DFT results

[r²SCAN+D4] SrSiAs2O8 (space group C2/m) (remark: doubtful): hole mass (harmonic mean over directions) = 1.996 m_e